First-principles data

mercury bromide Hg4Br (space group C2/m); r2SCAN+rVV10; bandgap calculated with spin–orbit coupling (SOC): 0.00 eV